| Crystal | Space group | Case | Method | Remark | Average volume per atom [Å³/atom] |
|---|---|---|---|---|---|
| VPd2Pt | P4/mmm | -2.4% biaxial strain in the (100) plane | HSE | doubtful: the cells may be in different spin or electronic states, so their differences needn't come from the stated change | 14.5 |
| InV2 | No. 139 | uniaxially strained by +1.5% along [001] | r²SCAN | - | 16.0 |